Relaxed structures from a DFT study of these cases:
- the reaction C8H11O3Si* + H* → C8H12O3Si at a full inhibitor layer of trimethoxy(phenyl)silane (bound by SiPh(OMe)3 + H* → SiC8H11O2* + CH4O; 1.8 per nm²) on amorphous Al2O3 with 7.2 OH per nm²
- the reaction C8H11O2Si* + H* → C6H6 + C2H6O2Si* at a full inhibitor layer of trimethoxy(phenyl)silane (bound by SiPh(OMe)3 + H* → SiC8H11O2* + CH4O; 1.8 per nm²) on amorphous Al2O3 with 7.2 OH per nm²

They can include metastable forms and reference structures, such as a clean host or a free molecule. Learned potentials proposed many of the starting structures, and made any amorphous part.

A slab (Al36C10H28O65Si2), relaxed in r2SCAN+rVV10 with the first 52 atoms held:
141
Lattice="10.3634 0 0 -0.0736 10.699 0 0 0 32.5" pbc="T T F"
H 0.559 4.656 6
H 9.607 0.713 6.199
H 5.632 10.403 6.731
O 0.467 5.129 6.829
O 9.748 10.666 6.761
H 9.216 6.821 7.071
O 5.081 10.394 7.52
H 5.85 3.325 7.611
H 1.074 0.032 7.696
O 8.667 6.339 7.703
O 9.895 2.857 7.856
O 7.309 9.059 7.923
O 7.394 1.112 8.008
O 5.21 2.731 8.013
O 2.407 3.369 8.13
Al 9.449 4.684 8.081
Al 1.776 5.05 8.104
O 2.843 6.349 8.106
Al 8.641 10.293 8.097
O 1.708 0.529 8.281
Al 1.059 2.227 8.485
Al 5.694 1.061 8.626
O 7.882 4.029 8.639
O 9.609 8.793 8.656
Al 8.473 2.212 8.85
Al 5.698 9.097 8.78
Al 8.071 7.672 8.858
O 3.776 9.044 9.201
Al 3.864 3.176 9.336
O 0.419 4.942 9.326
O 9.387 0.712 9.424
Al 3.141 7.388 9.432
O 4.031 1.361 9.509
O 6.329 7.542 9.528
Al 2.936 10.63 9.5
O 5.972 10.427 9.972
Al 6.879 4.149 10.114
O 0.801 2.328 10.245
O 5.134 4.168 10.174
Al 10.305 8.272 10.16
O 1.593 7.613 10.329
O 9.011 7.104 10.36
O 7.605 2.534 10.503
O 2.728 4.054 10.619
Al 0.226 0.58 10.739
O 4.096 6.629 10.674
Al 0.954 4.024 10.781
O 1.936 10.629 10.955
O 7.274 5.504 11.122
Al 5.875 6.843 11.183
O 9.971 9.604 11.252
Al 4.009 4.947 11.604
Al 8.875 5.935 11.71
Al 5.966 10.13 11.651
O 10.084 4.584 11.991
Al 8.074 1.76 12.051
Al 1.928 7.266 12.089
O 9.83 1.35 12.232
O 6.294 8.399 12.184
O 7.293 0.278 12.433
O 4.477 10.631 12.481
O 2.446 5.656 12.576
O 5.244 5.909 12.591
O 0.235 7.497 12.736
O 4.451 3.534 12.76
Al 2.627 10.37 12.809
Al 9.958 9.177 12.873
O 2.727 8.493 13.057
O 7.538 2.975 13.168
O 2.248 1.407 13.364
O 8.613 5.958 13.525
Al 5.956 3.283 13.736
O 0.79 10.16 13.681
Al 0.39 1.226 13.762
Al 3.431 2.593 13.844
Al 6.969 8.521 13.846
Al 9.761 4.461 13.86
O 8.713 8.657 13.961
Al 5.08 0.171 14.199
Al 2.279 5.405 14.326
Al 5.15 6.077 14.281
O 0.308 2.958 14.39
O 5.001 1.904 14.535
Al 9.833 7.116 14.498
O 0.575 5.667 14.617
H 1.247 3.279 14.722
O 2.617 3.783 14.815
O 3.555 6.585 14.837
O 6.442 7.135 14.781
O 6.455 9.992 14.752
O 3.579 10.074 14.753
O 6.029 4.658 14.876
Al 3.164 8.386 14.87
H 0.667 9.246 14.861
O 9.379 0.942 14.978
Al 7.587 5.618 15.148
O 8.639 4.162 15.263
O 0.588 8.367 15.417
Al 7.91 10.687 15.573
Al 8.984 2.529 15.815
O 8.771 6.748 15.953
O 7.38 1.611 16.155
H 6.466 1.903 16.2
H 8.482 7.539 16.449
H 1.477 1.165 16.573
O 2.817 8.365 16.606
O 8.31 9.53 16.791
Si 1.289 8.583 16.959
H 1.21 5.049 17.191
H 2.842 0.248 17.264
H 9.064 9.763 17.345
C 1.797 0.53 17.404
O 9.708 2.608 17.365
H 5.197 5.378 17.356
H 2 3.49 17.516
H 6.878 3.599 17.528
O 0.891 10.068 17.473
C 6.136 5.574 17.863
C 1.656 4.422 17.97
C 7.093 4.565 17.971
O 0.625 7.512 17.961
H 1.666 1.093 18.327
H 5.648 7.619 18.32
H 2.516 4.947 18.392
C 6.376 6.824 18.43
Si 9.654 3.458 18.726
C 8.304 4.764 18.651
O 0.731 4.175 19.021
C 7.554 7.033 19.135
H 8.182 0.996 19.252
C 8.491 6.012 19.251
C 1.187 7.479 19.285
H 2.243 7.772 19.278
H 7.749 8 19.584
H 1.112 6.46 19.657
H 9.4 6.196 19.808
H 0.634 8.159 19.936
O 9.42 2.486 20.018
C 8.263 1.672 20.111
H 7.352 2.278 20.168
H 8.339 1.076 21.021

A slab (Al36C8H22O62Si), relaxed in r2SCAN+rVV10 with the first 52 atoms held:
129
Lattice="10.3634 0 0 -0.0736 10.699 0 0 0 32.5" pbc="T T F"
H 0.559 4.656 6
H 9.607 0.713 6.199
H 5.632 10.403 6.731
O 0.467 5.129 6.829
O 9.748 10.666 6.761
H 9.216 6.821 7.071
O 5.081 10.394 7.52
H 5.85 3.325 7.611
H 1.074 0.032 7.696
O 8.667 6.339 7.703
O 9.895 2.857 7.856
O 7.309 9.059 7.923
O 7.394 1.112 8.008
O 5.21 2.731 8.013
O 2.407 3.369 8.13
Al 9.449 4.684 8.081
Al 1.776 5.05 8.104
O 2.843 6.349 8.106
Al 8.641 10.293 8.097
O 1.708 0.529 8.281
Al 1.059 2.227 8.485
Al 5.694 1.061 8.626
O 7.882 4.029 8.639
O 9.609 8.793 8.656
Al 8.473 2.212 8.85
Al 5.698 9.097 8.78
Al 8.071 7.672 8.858
O 3.776 9.044 9.201
Al 3.864 3.176 9.336
O 0.419 4.942 9.326
O 9.387 0.712 9.424
Al 3.141 7.388 9.432
O 4.031 1.361 9.509
O 6.329 7.542 9.528
Al 2.936 10.63 9.5
O 5.972 10.427 9.972
Al 6.879 4.149 10.114
O 0.801 2.328 10.245
O 5.134 4.168 10.174
Al 10.305 8.272 10.16
O 1.593 7.613 10.329
O 9.011 7.104 10.36
O 7.605 2.534 10.503
O 2.728 4.054 10.619
Al 0.226 0.58 10.739
O 4.096 6.629 10.674
Al 0.954 4.024 10.781
O 1.936 10.629 10.955
O 7.274 5.504 11.122
Al 5.875 6.843 11.183
O 9.971 9.604 11.252
Al 4.009 4.947 11.604
Al 8.879 5.934 11.705
Al 5.955 10.143 11.685
O 10.088 4.576 11.978
Al 1.967 7.241 12.044
Al 8.086 1.767 12.058
O 9.851 1.384 12.213
O 6.34 8.403 12.185
O 7.329 0.271 12.396
O 2.482 5.651 12.592
O 5.219 5.958 12.618
O 4.461 10.57 12.622
O 0.289 7.474 12.711
Al 2.579 10.415 12.66
O 4.511 3.542 12.802
O 2.769 8.54 12.899
Al 10.062 9.173 12.891
O 7.571 2.969 13.209
O 2.31 1.428 13.338
O 8.656 5.963 13.516
O 0.904 10.205 13.555
Al 0.442 1.216 13.72
Al 5.993 3.243 13.837
Al 9.77 4.444 13.84
Al 7.055 8.542 13.835
Al 3.487 2.584 13.865
O 8.823 8.672 14.008
Al 2.315 5.37 14.339
Al 5.167 6.138 14.318
Al 5.008 0.051 14.382
O 0.329 2.94 14.393
Al 9.997 7.109 14.49
O 4.989 1.833 14.575
O 0.611 5.598 14.586
H 1.267 3.265 14.736
Al 2.855 8.347 14.677
O 6.525 10.002 14.749
O 2.646 3.759 14.84
O 6.519 7.154 14.785
O 9.439 0.913 14.92
O 6.068 4.701 14.896
O 3.513 6.641 14.892
Al 7.657 5.649 15.106
O 3.686 9.776 15.113
O 8.694 4.178 15.295
O 1.118 8.11 15.293
Al 7.98 10.696 15.552
H 0.803 8.941 15.675
Al 9.134 2.523 15.773
O 8.892 6.793 15.933
O 7.525 1.631 16.16
H 8.582 7.631 16.336
O 8.412 9.502 16.748
H 6.849 1.934 16.771
O 9.968 2.542 17.285
H 0.683 5.406 17.347
H 8.815 9.795 17.567
H 1.948 4.266 17.848
H 6.384 6.938 17.884
H 4.362 5.499 17.96
C 6.477 5.878 18.105
C 1.204 4.983 18.212
C 5.34 5.076 18.16
C 7.732 5.323 18.348
H 8.611 5.955 18.304
C 5.462 3.731 18.49
H 4.575 3.11 18.561
C 7.886 3.962 18.637
C 6.721 3.187 18.732
Si 9.599 3.197 18.699
H 1.713 5.786 18.748
H 6.803 2.137 19.008
O 0.3 4.365 19.117
O 9.608 2.021 19.835
C 9.453 2.32 21.214
H 8.516 2.857 21.403
H 10.285 2.928 21.579
H 9.432 1.379 21.764

A molecule (C8H12O3Si), relaxed in r2SCAN+rVV10:
24
C8H12O3Si
O -1.509 -0.657 -2.058
H -2.392 -0.314 -2.202
Si -0.936 -0.526 -0.533
C 1.726 -0.072 0.357
C 2.92 0.635 0.425
C 3.097 1.778 -0.346
C 2.078 2.211 -1.187
C 0.885 1.504 -1.252
C 0.688 0.35 -0.482
H 1.596 -0.967 0.954
H 3.715 0.293 1.077
H 4.029 2.328 -0.296
H 2.216 3.099 -1.793
H 0.099 1.846 -1.917
C -1.686 -2.961 0.275
O -0.665 -1.982 0.149
H -1.282 -3.8 0.84
H -2.007 -3.317 -0.707
H -2.555 -2.563 0.808
C -1.992 0.635 1.635
O -2.121 0.283 0.264
H -1.837 -0.251 2.258
H -1.153 1.32 1.787
H -2.911 1.129 1.946
